Au5Pd4Sc (P-1)
functional: DFT (r2SCAN)
principal EFG component Vzz at the Sc site: 0.97 ×10²¹ V/m²
asymmetry parameter η of the Sc EFG tensor: 0.52
Sc quadrupolar coupling constant CQ (absolute value): 5.16 MHz
highest zero-field quadrupole resonance frequency of the Sc nuclei: 1.08 MHz

Fe8Co2Rh (C2/m)
functional: DFT (r2SCAN)
principal EFG component Vzz at the Co site: -1.63 ×10²¹ V/m²
asymmetry parameter η of the Co EFG tensor: 0.36
Co quadrupolar coupling constant CQ (absolute value): 16.6 MHz
highest zero-field quadrupole resonance frequency of the Co nuclei: 3.50 MHz
principal EFG component Vzz at the Rh site: -0.68 ×10²¹ V/m²
asymmetry parameter η of the Rh EFG tensor: 0.03

YNiZn11 (C2/m)
functional: DFT (r2SCAN)
principal EFG component Vzz at the Y site: -2.56 ×10²¹ V/m²
asymmetry parameter η of the Y EFG tensor: 0.43
principal EFG component Vzz at the Ni site: 1.35 ×10²¹ V/m²
asymmetry parameter η of the Ni EFG tensor: 0.50
Ni quadrupolar coupling constant CQ (absolute value): 5.27 MHz
highest zero-field quadrupole resonance frequency of the Ni nuclei: 2.75 MHz

ZrLaS3 (Pnma)
functional: DFT (r2SCAN)
principal EFG component Vzz at the La site: -4.76 ×10²¹ V/m²
asymmetry parameter η of the La EFG tensor: 0.50
La quadrupolar coupling constant CQ (absolute value): 23.7 MHz
highest zero-field quadrupole resonance frequency of the La nuclei: 4.95 MHz
principal EFG component Vzz at the Zr site: -4.95 ×10²¹ V/m²
asymmetry parameter η of the Zr EFG tensor: 0.16

Zn2Au2Rh (Cmmm)
functional: DFT (r2SCAN)
principal EFG component Vzz at the Rh site: 2.87 ×10²¹ V/m²
asymmetry parameter η of the Rh EFG tensor: 0.41
principal EFG component Vzz at the Zn site: 1.47 ×10²¹ V/m²
asymmetry parameter η of the Zn EFG tensor: 0.02
Zn quadrupolar coupling constant CQ (absolute value): 4.34 MHz
highest zero-field quadrupole resonance frequency of the Zn nuclei: 1.30 MHz

BiLaLiH (P4/nmm)
functional: DFT (r2SCAN)
principal EFG component Vzz at the Li site: -0.037 ×10²¹ V/m²
asymmetry parameter η of the Li EFG tensor: 0.00
Li quadrupolar coupling constant CQ (absolute value): 0.035 MHz
highest zero-field quadrupole resonance frequency of the Li nuclei: 0.018 MHz
principal EFG component Vzz at the La site: 6.80 ×10²¹ V/m²
asymmetry parameter η of the La EFG tensor: 0.00

Al3NiTa2 (R-3m)
functional: DFT (r2SCAN)
principal EFG component Vzz at the Ta site: -6.60 ×10²¹ V/m²
asymmetry parameter η of the Ta EFG tensor: 0.00
Ta quadrupolar coupling constant CQ (absolute value): 506 MHz
highest zero-field quadrupole resonance frequency of the Ta nuclei: 108 MHz
principal EFG component Vzz at the Ni site: -0.05 ×10²¹ V/m²
asymmetry parameter η of the Ni EFG tensor: 0.00

GaNi2FeN (P4/mmm)
functional: DFT (r2SCAN)
principal EFG component Vzz at the Ga site: 2.35 ×10²¹ V/m²
asymmetry parameter η of the Ga EFG tensor: 0.00
Ga quadrupolar coupling constant CQ (absolute value): 9.71 MHz
highest zero-field quadrupole resonance frequency of the Ga nuclei: 4.86 MHz
principal EFG component Vzz at the N site: -1.09 ×10²¹ V/m²
asymmetry parameter η of the N EFG tensor: 0.00